First-principles data

Formula, Symmetry, Case, Method, Lattice parameter a [Å], c lattice constant [Å], ⟨d⟩ from the doped site to its 6 NNs [Å], Atomic volume change ΔΩ/Ω0 [%]
Rb2TeCl6, I4/m, "Ga replacing Te, site fraction 1/4", r2SCAN, 7.184, 10.21, 2.384, -3.436